Simulation summary

formula & space group & functional & wire-grid extinction ratio at 365 nm [dB] & wire-grid transmittance at 365 nm [%] \\
\hline
Mg1 Pb1 Pr1 & I4/mmm & Meep, on r²SCAN & 37.4 & 64 \\